{"compound": "FeMn2Pd3", "space_group": "No. 65", "system": "+1.8% shear, axes [100] and [001]", "method": "LAK", "net magnetization [μ_B/atom]": 2.00}
{"compound": "RbGeBrI2", "space_group": "Cm", "method": "DFT (PBE)", "direction-averaged hole mass mh (harmonic mean) [m0]": 0.324}